DFT results

According to GGA-PBEsol, Sr2ZnO2Br2 in C2/m ((100) in-plane biaxial strain of -0.5%) has a strain energy per atom of 0.226 meV atom⁻¹ and an average in-plane normal stress (+ tensile, − compressive) of -0.343 GPa.